With mBEEF, we obtain for Al4PdSi in I4_1/amd (remark: doubtful: it includes the strain energy of another functional's geometry) a ΔH_f of -0.37 eV per atom.